Calculated properties

Compound & System & Method & Remark & Quadrupole coupling C_Q of ¹⁷O [MHz] & Field-gradient asymmetry η \\
\hline
amorphous InGaZnO4 with a low mass density of 4.75 g cm⁻³ & O atom (bonded to 1 In and 2 Ga; 3.45 Å from the defect) at an O vacancy (charge +2; the missing O was bonded to 1 In, 1 Ga and 1 Zn; nearest metals In at 2.4 Å, Zn at 2.5 Å, Ga at 3.0 Å, Ga at 3.4 Å and Zn at 3.8 Å) & r2SCAN & such values missed their lab check; a learned potential made the glass; includes a lasting rearrangement of the glass & 5.18 & 0.79 \\